At the RPBE//rev-vdW-DF2 level, the reaction HCl* → Cl* + H* on Al-terminated θ-CuAl2(001) precovered with 5.5 Cl per nm² (1.46 nm² cell) (remark: any barrier to entering the layer is left out) shows a transition-state energy referenced to the vapor-phase reactant of 0.55 eV.
According to optB88-vdW//rev-vdW-DF2, dissociation of adsorbed WO₂ into WO* and O* on Si-terminated t-WSi₂(112) (tetragonal) (remark: the same calculation in rev-vdW-DF2 missed its lab check) has a transition-state energy referenced to the vapor-phase reactant of -4.42 eV.
At the rev-vdW-DF2 level, SiI₃OC(CH₃)(CHC(CH₃)(O))* → acac* + SiI₃* on Ni/Si-terminated NiSi(111) (acac: acetylacetonate) (remark: this method missed its lab check; only an estimate, as no saddle converged) shows a transition-state energy referenced to the vapor-phase reactant of -1.85 eV.
According to optB88-vdW//rev-vdW-DF2, the reaction O2* → 2 O* on Ir(111) precovered with 1.9 CH2CHCH2 per nm² (1.03 nm² cell) (remark: the same calculation in rev-vdW-DF2 missed its lab check on clean surfaces' barriers; any barrier to entering the layer is left out) has a transition-state energy referenced to the vapor-phase reactant of -1.72 eV.
According to optB88-vdW//rev-vdW-DF2, the reaction N2H4* → 2 NH2* on Ru(0001) precovered with 1.3 (EtCp) per nm² (supercell area of 1.59 nm²) (remark: the same calculation in rev-vdW-DF2 missed its lab check on clean surfaces' barriers; any barrier to entering the layer is left out) has a transition-state energy referenced to the vapor-phase reactant of -1.15 eV.
According to rev-vdW-DF2, the reaction Si2H6* → 2 SiH3* on Si-terminated tetragonal MoSi2(112) precovered with 12.1 O per nm² (1.24 nm² cell) (remark: this method missed its lab check on clean surfaces' barriers; the layer has a lower arrangement that the search missed; the surface itself rearranges; the layer rearranges into a lower form than its reference; may include a further rebuilding of the surface; only an estimate, as no saddle converged) has a transition-state energy referenced to the vapor-phase reactant of 1.49 eV.
According to optB88-vdW//rev-vdW-DF2, the elementary step N₂H₄* → NH₂NH* + H* on NH-covered Mo(110) with 7.1 preadsorbed NH per nm² (supercell area of 1.12 nm²) (remark: the same calculation in rev-vdW-DF2 missed its lab check on clean surfaces' barriers; the layer has a lower arrangement that the search missed; the layer rearranges into a higher form than its reference, and a lower one may exist; the search may have missed a lower arrangement of the layer; any barrier to entering the layer is left out) has a transition-state energy referenced to the vapor-phase reactant of -0.38 eV.
According to RPBE//rev-vdW-DF2, the reaction Co(EtCp)2* → Co(cyclo[C(CHCH3)CHCHCHCH])(EtCp)* + H* on Co(0001) (remark: the top lies below the separated reactants or products) has a transition-state energy referenced to the vapor-phase reactant of 1.27 eV.
According to RPBE//rev-vdW-DF2, the reaction Si3H8* → SiH3SiHSiH3* + H* on Ru/Si-terminated CsCl-type RuSi(110) precovered with 1.2 dmbd per nm² (1.7 nm² cell, dmbd: 2,3-dimethylbutadiene) (remark: the surface itself rearranges) has a transition-state energy referenced to the vapor-phase reactant of -1.20 eV.
According to rev-vdW-DF2, the reaction TiCpCl3* → TiCl3* + (Cp)* on Si-terminated C54-TiSi2(111) precovered with 8.8 Cl per nm² (supercell area of 1.36 nm²) (remark: this method missed its lab check on clean surfaces' barriers; the surface itself rearranges; counts from the reactant's rearranged layer; the top may be too high, as its layer is in a higher form than the reactant's; the search may have missed a lower arrangement of the layer; may include a further rebuilding of the surface; a lower path may have been missed; only an estimate, as no saddle converged) has a transition-state energy referenced to the vapor-phase reactant of 3.22 eV.
According to rev-vdW-DF2, Si₃H₈* → SiH₃SiHSiH₃* + H* on Si-terminated TiSi(210) (b < c < a) (remark: this method missed its lab check; it probably has a faster way to split) has a transition-state energy referenced to the vapor-phase reactant of -1.90 eV.
At the RPBE//rev-vdW-DF2 level, the reaction AlClI2* → AlI2* + Cl* on Al/Rh-terminated RhAl(110) (remark: the saddle has no imaginary mode on a rigid slab) shows a transition-state energy referenced to the vapor-phase reactant of -1.21 eV.
According to RPBE//rev-vdW-DF2, the reaction tmeda* → CH3N(CH3)CH2CHN(CH3)CH3* + H* on Al/Ni-terminated NiAl(110) (tmeda: tetramethylethylenediamine) has a transition-state energy referenced to the vapor-phase reactant of 1.48 eV.
At the RPBE//rev-vdW-DF2 level, the reaction Al(acac)(CH3)2* → Al(acac)(CH3)* + CH3* on Rh(111) (acac: acetylacetonate) shows a transition-state energy referenced to the vapor-phase reactant of 0.57 eV.
At the RPBE//rev-vdW-DF2 level, the dissociation of adsorbed SiCl₂(CH₃)₂ into adsorbed SiCl(CH₃)₂ and Cl on Cu(111) shows a transition-state energy referenced to the vapor-phase reactant of 1.66 eV.
According to RPBE//rev-vdW-DF2, the reaction HiPr-amd* → iPr-amd* + H* on Co/Si-terminated CoSi2(110) (HiPr-amd: N,N'-diisopropylacetamidine, iPr-amd: N,N'-diisopropylacetamidinate) has a transition-state energy referenced to the vapor-phase reactant of 0.87 eV.
At the RPBE//rev-vdW-DF2 level, SiH₃N(C(CH₃)(NCH(CH₃)₂))(CH(CH₃)₂)* → iPr-amd* + SiH₃* on the Si-terminated NiSi₂(111) surface (iPr-amd: N,N'-diisopropylacetamidinate) shows a transition-state energy referenced to the vapor-phase reactant of 1.56 eV.
According to r2SCAN+rVV10//rev-vdW-DF2, the reaction CoCp2* → Co(cyclo[CCHCHCHCH])(Cp)* + H* on Al/Co-terminated CoAl(110) (remark: the same calculation in rev-vdW-DF2 missed its lab check; the slab's lower magnetic state isn't used) has a transition-state energy referenced to the vapor-phase reactant of -1.33 eV.
According to RPBE//rev-vdW-DF2, the reaction Hacac* → acac* + H* on Al/Ir-terminated IrAl(110) (Hacac: acetylacetone (enol), acac: acetylacetonate) has a transition-state energy referenced to the vapor-phase reactant of 0.57 eV.